{"compound": "LuCuIn", "space_group": "P-62m", "system": "(10-10) surface, 12.6 Å film", "method": "DFT-r2SCAN", "work function [eV]": 3.6}
{"compound": "NiFeTe", "system": "two-dimensional crystal", "method": "DFT (LDA)", "work function [eV]": 4.1}
{"compound": "Pt2Mg5", "space_group": "C2/c", "system": "(001) facet, 11.2 Å film", "method": "DFT-r2SCAN", "work function [eV]": 3.9}
{"compound": "Ca2Mn2P2N", "space_group": "C2/m", "system": "(010) surface, 7.4 Å film", "method": "DFT-r2SCAN", "remark": "doubtful", "work function [eV]": 3.9}
{"compound": "Mg4CuIn", "space_group": "C2/c", "system": "(100) surface, 7.6 Å film", "method": "r2SCAN+SOC", "work function [eV]": 3.5}
{"compound": "ZnRhSc2", "space_group": "Fm-3m", "system": "(110) facet, 9.2 Å film", "method": "optB86b-vdW", "work function [eV]": 3.7}
{"compound": "CuY2O4", "space_group": "Cmce", "system": "(110) facet, 4.9 Å film", "method": "DFT-r2SCAN", "work function [eV]": 3.8}
{"compound": "GaIrZr4", "space_group": "I422", "system": "(100) facet, 16.5 Å film", "method": "DFT-PBEsol", "work function [eV]": 3.4}
{"compound": "CuNi", "space_group": "R-3m", "system": "(10-11) facet, 8.5 Å film", "method": "EV93", "work function [eV]": 4.1}
{"compound": "NbMoCo4", "space_group": "P-3m1", "system": "(10-10) surface, 8.1 Å film", "method": "DFT-HSE06", "remark": "doubtful", "work function [eV]": 4.2}
{"compound": "TcCs2Br4I2", "space_group": "I4/mmm", "system": "(100) facet, 15.5 Å film", "method": "HISS", "work function [eV]": 6.2}
{"compound": "GaBa", "space_group": "I4/mmm", "system": "(100) facet, 3.7 Å film", "method": "DFT-r2SCAN", "work function [eV]": 3.4}
{"compound": "Bi3Te2Se2", "space_group": "C2/m", "system": "(001) facet, 14.8 Å film", "method": "DFT-r2SCAN", "work function [eV]": 4.0}
{"compound": "AuPdSb2", "system": "slab cut parallel to the (10-10) plane, about 15 Å thick, with Sn for the outermost Sb", "method": "TASK", "work function [eV]": 4.1}
{"compound": "Al3CuRu2", "space_group": "P4/mmm", "system": "(110) facet, 8.6 Å film", "method": "DFT-r2SCAN", "work function [eV]": 4.8}
{"compound": "Cu2Ni2Co", "space_group": "P-3m1", "system": "(10-10) facet, 8.6 Å film", "method": "r2SCAN+rVV10", "work function [eV]": 4.5}
{"compound": "Ni4Pt5", "system": "slab cut parallel to the (001) plane, about 8 Å thick ({210} on the underlying cubic axes)", "method": "DFT-r2SCAN", "remark": "doubtful", "work function [eV]": 4.8}
{"compound": "Nb2TiCN2", "space_group": "I4/mmm", "system": "(110) facet, 4.3 Å film", "method": "EV93", "work function [eV]": 2.6}
{"compound": "SrNiSi2", "space_group": "R-3m", "system": "(10-10) surface, 6.7 Å film", "method": "DFT-r2SCAN", "work function [eV]": 3.6}
{"compound": "CuPdSc2", "space_group": "P4/mmm", "system": "(110) facet, 9.2 Å film", "method": "DFT-HSE06", "work function [eV]": 3.5}
{"compound": "Sc6GeSe2S3", "space_group": "C2/m", "system": "(010) facet, 16.8 Å film", "method": "DFT-PBEsol", "work function [eV]": 3.1}
{"compound": "Zn8Ta", "space_group": "I4/mmm", "system": "(110) facet, 11.6 Å film", "method": "DFT-PBEsol", "work function [eV]": 4.3}
{"compound": "CoGe2", "system": "slab cut parallel to the (100) plane, about 7 Å thick, with Ni for the outermost Co", "method": "DFT-r2SCAN", "work function [eV]": 4.8}
{"compound": "Sn2Ni3Zr2", "space_group": "R3m", "system": "(11-20) facet, 4.3 Å film", "method": "HISS", "work function [eV]": 4.0}
{"compound": "WSTe", "space_group": "F-43m", "system": "(001) surface, 10.2 Å film", "method": "DFT-r2SCAN", "work function [eV]": 4.8}
{"compound": "NiTiBaAs2", "system": "slab cut parallel to the (100) plane, about 12 Å thick, with Zr for the outermost Ti", "method": "DFT-r2SCAN", "remark": "doubtful", "work function [eV]": 3.8}
{"compound": "PtIr2Ti3", "system": "slab cut parallel to the (101) plane, about 11 Å thick ({301} on the underlying tetragonal axes), with Co for the outermost Ir", "method": "DFT-r2SCAN", "remark": "doubtful", "work function [eV]": 4.2}
{"compound": "In6Zr5Hf", "space_group": "Immm", "system": "(001) facet, 19.8 Å film", "method": "DFT-r2SCAN", "work function [eV]": 3.9}
{"compound": "Ir2ZrCa", "space_group": "P4/mmm", "system": "(110) facet, 11.4 Å film", "method": "r2SCAN+SOC", "work function [eV]": 3.7}
{"compound": "GaNi5Ir2", "space_group": "Fmmm", "system": "(110) facet, 6.3 Å film", "method": "DFT-r2SCAN", "remark": "doubtful", "work function [eV]": 5.0}
{"compound": "BiNiTe", "space_group": "P3m1", "system": "(11-20) facet, 8.0 Å film", "method": "DFT-r2SCAN", "work function [eV]": 4.5}
{"compound": "IrLaO4", "space_group": "P2_1/c", "system": "(001) facet, 7.4 Å film", "method": "BEEF-vdW", "work function [eV]": 4.7}